Ga2 O8 Sb1 Ta1 [Cmmm], neutral missing Ga atom (v(Ga)), 24-atom supercell, elemental reference states; DFT-r2SCAN; ΔEf: 10.7 eV
Co4 Nb1 Ni1 [F-43m], neutral missing Ni atom (v(Ni)), 24-atom supercell, elemental reference states; DFT-HSE06 (remark: doubtful: it includes the strain energy of another functional's geometry); ΔEf: 1.5 eV
Ba2 Ga6 Pd1 Pt1 [R-3m]; WC; N(E) within ~0.2 eV of EF: 0.286 states/eV per atom
Co2 Ni4 Pt3 [C2/m]; DFT-r2SCAN; shortest nearest-neighbor distance: 2.487 Å
Al3 Ir1 La1 [I4mm], (100) surface, 4.3 Å thick film; DFT-r2SCAN; surface formation energy: 1.3 J/m2
Ge1 Se6 Sn5 [C2/m], neutral Sn-on-Se antisite (Sn(Se)) (site 2 of 2), 36-atom supercell, elemental reference states; DFT-PBEsol (remark: doubtful); ΔEf: 1.6 eV
Ta2WMo8 [C2/m], (100) surface, 15.5 Å film; r2SCAN+SOC (remark: doubtful: it includes the strain energy of another functional's geometry); surface formation energy: 3.5 J/m2
Cu4 Pd1 Zn5 [P4/mmm]; DFT-PBEsol; bulk elastic modulus: 142 GPa